SevenNet-0+D3(BJ) (machine-learned potential) gives In<sub>3</sub>AlO<sub>4</sub>Cl<sub>4</sub> [Fmm2] an average volume per atom of 19 Å^3/atom.

HSE06 predicts that ZnPt<sub>4</sub>Mg<sub>3</sub> [I4/mmm] (remark: without LO-TO splitting) has a top zone-centre optical mode of 338 cm-1.

r2SCAN predicts that Ga<sub>3</sub>PtPd<sub>2</sub>Zr<sub>3</sub>Li<sub>3</sub> [Imm2] (remark: doubtful) has an average high-frequency dielectric constant of 18.29 and a polarization-averaged long-wavelength refractive index of 4.277.

PBEsol predicts that GaIn<sub>3</sub>P<sub>3</sub>As [Cm] has an E<sub>f</sub> of -0.2 eV atom⁻¹.